First-principles data

## Cu2FeSc3O7 in R3m
r²SCAN+U results
magnetic moment: 0.00 μB per atom

## Au2ZrTiO5 in R-3m
r²SCAN+U results
magnetic moment: 0.00 μB per atom

## PrZn3WN5 in P63mc
r2SCAN meta-GGA results
remark: 4f moments left out
magnetic moment: 0.00 μB per atom

## Sr7Ga4HfTa4O24 in R3
r2SCAN meta-GGA results
magnetic moment: 0.00 μB per atom